Calculated properties

monoclinic TiPt2S2Se4 (space group Cm), nanosheet, 1 layer | rev-vdW-DF2 | calculated minimum direct band gap 0.673 eV
face-centered cubic platinum, (0 0 1) slab, 17.9 Å film | WC | density of states within about 0.2 eV of the Fermi energy 1.931 states/eV per atom
3R-molybdenum(IV) telluride, neutral Te-site vacancy (VTe) (site 1 of 2), 36-atom cell, Mo-rich | rVV10 | formation energy 2.21 eV
Ag9In2Sn (space group P2/m), neutral Sn interstitial, 24-atom cell, from the pure elements | DFT (r2SCAN) (remark: doubtful: it includes the strain energy of another functional's geometry) | formation energy 3.56 eV
hexagonal ordered Hf0.5Zr0.5N (space group P-6m2), (11-20) slab, 4.8 Å film | DFT (PBEsol) | density of states within about 0.2 eV of the Fermi energy 0.653 states/eV per atom
trigonal ordered InP0.5Sb0.5 (space group P3m1), (11-20) slab, 6.6 Å film | DFT (PBEsol) | IP 5.04 eV
orthorhombic PdNiGeSi (space group Pmm2), (1 1 0) slab, 9.3 Å film | DFT (r2SCAN) (remark: doubtful: it includes the strain energy of another functional's geometry) | surface energy per unit area 0.75 J/m²
tetragonal Zr2Ir (space group I4/mcm), (1 0 1) slab, 8.5 Å film | DFT (PBEsol) | surface energy per unit area 1.97 J/m²